Simulation summary

r²SCAN predicts that a (0001) slab of Co2AlGe2 (ca. 9 Å thick, in the ordered crystal's own setting, outermost Ge sites occupied by Sn) has a DOS within ~0.2 eV of EF of 0.640 states/eV per atom.